First-principles data

According to PBEsol against the same mixture relaxed again, BaPd₂P₄ [I4/mmm, No. 139] (compare: mixture) has a ΔE vs. competing-phase mixture (PBEsol) of 0.0 meV per atom.
At the PBEsol against the same mixture relaxed again level, Al2Hf5N3 [R-3m] (compare: mixture) shows a ΔE vs. competing-phase mixture (PBEsol) of 10 meV per atom.
According to PBEsol against the same mixture relaxed again, Bi5Ir2O12 [C2/m] (compare: mixture) has a ΔE vs. competing-phase mixture (PBEsol) of 26 meV per atom.
According to PBEsol against the same mixture relaxed again, Zr₂Rh₃Pd₃ [Pmmm, No. 47] (compare: mixture) has a ΔE vs. competing-phase mixture (PBEsol) of 38 meV per atom.
At the PBEsol against the same mixture relaxed again level, Ta7Co6 [R-3m] (compare: mixture) shows a ΔE vs. competing-phase mixture (PBEsol) of -129 meV per atom.
At the PBEsol against the same mixture relaxed again level, AlGeO₃ [P3̄1m, No. 162] (compare: mixture) shows a ΔE vs. competing-phase mixture (PBEsol) of 12 meV per atom.
At the PBEsol against the same mixture relaxed again level, LaPdSb2 [P4/nmm] (compare: mixture) shows a ΔE vs. competing-phase mixture (PBEsol) of -20 meV per atom.